{"compound": "reduced-density amorphous InGaZnO₄ (ρ = 5.24 g cm⁻³)", "system": "Zn atom (bonded to 5 O; 3.25 Å from the defect) at an O vacancy holding two H (charge +2; as one H on metal and a hydroxyl; the missing O was bonded to 2 Ga and 2 Zn; nearest metals Ga at 1.8 Å, Ga at 1.9 Å, Zn at 2.6 Å, Zn at 3.4 Å and Zn at 3.6 Å)", "method": "LAK on r2SCAN geometries", "remark": "such values missed their lab check; a learned potential made the glass; includes a lasting rearrangement of the glass", "nuclear quadrupole coupling constant C_Q of ⁶⁷Zn [MHz]": 9.0}